HSE06@PBE gives a sheet of As4P3Br3 (+1.2% uniaxial strain along a shortest lattice vector) (remark: doubtful) an ionization potential (IP) of 5.78 eV.

DFT-PBE predicts that AlBN2 (R3m) (+1% biaxial strain in the (0001) plane) has a lowest q = 0 optical phonon frequency ν_opt (minus sign if imaginary) of 303.8 cm⁻¹.

r²SCAN+D3(BJ) predicts that ZnTe (F-43m) (+1% biaxial strain in the (001) plane) has a strain energy of 0.977 meV per atom and a mean in-plane stress (negative in compression) of 0.690 GPa.

PET-MAD-S 1.6 (machine-learned potential) predicts that Ta5NbC6 (P-3m1) (remark: without LO-TO splitting) has a highest optical phonon frequency at Γ of 624 cm⁻¹.

DFT (r2SCAN) gives the Mn-Al compound Mn₃Al (I4/mmm, no. 139) ((001) in-plane biaxial strain of -2%) a cell volume per atom of 13.1 Å³ per atom.

DFT (r2SCAN) gives ordered Zr₀.₅Ti₀.₅N (P4/mmm, no. 123) (remark: doubtful: it includes the strain energy of another functional's geometry) a heat of formation of -1.91 eV/atom.

SevenNet-0 (machine-learned potential) predicts that Nb2MnCoSb2 (R3m) (-1.5% uniaxial strain along [11-20]) has a cell volume per atom of 17.9 Å³ per atom.

DFT-PBE gives indium(III) nitride ((0001) in-plane biaxial strain of -2.25%) a strain energy of 13.00 meV per atom and a mean in-plane stress (negative in compression) of -5.824 GPa.

optB88-vdW gives the tantalum aluminum carbide Ta₅Al₂C₃ (R3̄m, no. 166) a calculated bandgap energy of 0.00 eV.

revPBE gives half-Heusler BiNiY ((001) in-plane biaxial strain of +3%) a cell volume per atom of 24.0 Å³ per atom.

revPBE predicts that B₆Sb (R3̄m, no. 166) has a m_e* of 0.22 m_e.

DFT-PBE gives Si3Ge3N8 (Pm) (-2.25% biaxial strain in the (001) plane, other dimensions held) a m_e* of 0.49 m_e.